When TaNb$_{2}$Ir (space group P4$_{2}$/mmc, tetragonal) is calculated with DFT (r2SCAN), the colour CIELAB (L*) is 84, the colour CIELAB (a*) is 0.00, the colour CIELAB (b*) is 0.00 and the colour CIELAB (C*) is 0.00.
We ran DFT (r2SCAN) on YFe$_{2}$Al$_{2}$B (space group P4/mmm, tetragonal) and found that its electrons per atom (filled shells, Y 4d) is 2.2, its band centre from the Fermi level (filled shells, Y 4d) is -2.28 eV, its electrons per atom (filled shells, Fe 3d) is 6.9, its band centre from the Fermi level (filled shells, Fe 3d) is -2.43 eV, its electrons per atom (filled shells, Al 3p) is 2.3 and its band centre from the Fermi level (filled shells, Al 3p) is -2.97 eV.
When Ta$_{3}$CoB$_{7}$ (space group Cmcm, orthorhombic) is calculated with DFT (r2SCAN), the calculated band gap is 0.00 eV.
When FrGeF$_{5}$ (space group Imma, orthorhombic) is calculated with r2SCAN shifted to the HSE06 gap, the refractive index at 589 nm (along a) is 1.46, the refractive index at 589 nm (along b) is 1.45 and the refractive index at 589 nm (along c) is 1.45.
When ZrVFe (space group Amm2, orthorhombic) is calculated with DFT (r2SCAN), the mean Bader basin volume (Zr) is 15.3 Å³, the mean Bader basin volume (V) is 14.9 Å³ and the mean Bader basin volume (Fe) is 17.0 Å³.
When Sr$_{2}$Ir$_{4}$GaSi$_{3}$ (space group P$\bar{4}$m2, tetragonal) is calculated with DFT (r2SCAN), the nearest neighbours (Ir–Si) is 2.43 Å, the nearest neighbours (Ir–Ga) is 2.49 Å and the nearest neighbours (Sr–Ir) is 3.20 Å.
We ran DFT (r2SCAN) on Y2FeIr3P4 (space group P-4m2) and found that its states at the Fermi level per eV per atom of its element (Y 4d) is 0.50, its states at the Fermi level per eV per atom of its element (Fe 3d) is 1.51, its states at the Fermi level per eV per atom of its element (Ir 5d) is 0.33 and its states at the Fermi level per eV per atom of its element (P 3p) is 0.18.
When La$_{2}$Cr$_{2}$Ge$_{2}$N (space group C2/m, monoclinic) is calculated with DFT (r2SCAN), the net moment is 0.00 μB per atom.
When copper(I) iodide (space group P$\bar{3}$m1, trigonal) is calculated with r2SCAN+rVV10, the electron density of states mass is 0.25 m_e, the effective density of conduction states at 300 K is 3.1e+18 per cm³, the distance to the next conduction band is 1.33 eV, the hole mass is 2.2 m_e, the hole density of states mass is 3.9 m_e and the effective density of valence states at 300 K is 1.9e+20 per cm³. As measured, CuI (γ, F-43m) has a hole mass of 1.4 m_e.
When FeSn$_{3}$(PO$_{4}$)$_{6}$ (space group R3, rhombohedral) is calculated with r2SCAN+U, the volume is 13.9 Å³ per atom.
When CoGa$_{2}$IO$_{8}$ (space group Cmmm, orthorhombic) is calculated with DFT (r2SCAN), the nearest neighbours (Ga–O) is 1.87 Å, the nearest neighbours (Co–O) is 1.88 Å and the nearest neighbours (I–O) is 1.89 Å.
When BaPtIn$_{3}$ (space group I4mm, tetragonal) is calculated with DFT (r2SCAN) (remark: metallic, and in good metals electrons carry most of the heat), the bulk over shear modulus is 2.53, the longitudinal sound speed is 3.29 km/s, the transverse sound speed is 1.67 km/s, the mean sound speed is 1.88 km/s, the Debye temperature is 186 K and the minimum lattice thermal conductivity is 0.41 W/(m K).
We ran DFT (r2SCAN) on NaLi$_{3}$Pa$_{2}$Se$_{6}$ (space group C2/m, monoclinic) and found that its energy of formation is -1.53 eV per atom.
When Cs$_{2}$NaAsF$_{6}$ (space group Fm$\bar{3}$m, cubic) is calculated with DFT (r2SCAN), the mean Bader basin volume (Cs) is 31.6 Å³, the mean Bader basin volume (Na) is 8.5 Å³, the mean Bader basin volume (As) is 10.8 Å³ and the mean Bader basin volume (F) is 15.3 Å³.
We ran hybrid DFT (HSE06) on Zn$_{2}$GeSiP$_{4}$ (space group I$\bar{4}$, tetragonal) and found that its calculated band gap is 1.89 eV.
When Ti$_{6}$Ir$_{5}$Zn (space group C2/m, monoclinic) is calculated with DFT (r2SCAN), the mean interband ε2 from 800 to 2500 nm is 36.
When Pd4Ge (space group Cmmm) is calculated with DFT (r2SCAN), the resistivity times mean free path along worst axis is 16.6 ×10⁻¹⁶ Ω m².
When HfZr$_{3}$Zn$_{8}$ (space group P3m1, trigonal) is calculated with DFT (r2SCAN), the site moments (Hf) is 0.59 μB.
When ThSF2 (space group Pmmn) is calculated with DFT (r2SCAN), the calculated band gap is 3.04 eV.
When Pd$_{4}$Zn$_{2}$InSn (space group P4/mmm, tetragonal) is calculated with DFT (r2SCAN), the electrons per atom (filled shells, Pd 4d) is 9.5, the band centre from the Fermi level (filled shells, Pd 4d) is -3.42 eV, the electrons per atom (filled shells, Zn 3d) is 10, the band centre from the Fermi level (filled shells, Zn 3d) is -7.69 eV, the electrons per atom (filled shells, In 5s) is 1.2 and the band centre from the Fermi level (filled shells, In 5s) is -6.76 eV.
When CeK₃La₂Se₆ (space group C2/m, no. 12) is calculated with hybrid DFT (HSE06), the calculated band gap is 2.98 eV.
We ran DFT (r2SCAN) on TaPdPtCu (space group I$\bar{4}$m2, tetragonal) and found that its mean interband ε2 from 800 to 2500 nm is 33.
When ScRh$_{3}$Ga$_{2}$ (space group P$\bar{3}$m1, trigonal) is calculated with DFT (r2SCAN), the mean Bader charge (Sc) is 1.58 e, the mean Bader charge (Rh) is -0.83 e and the mean Bader charge (Ga) is 0.46 e.
When LuTc$_{4}$Ge$_{2}$ (space group Cmmm, orthorhombic) is calculated with DFT (r2SCAN), the volume is 16.8 Å³ per atom.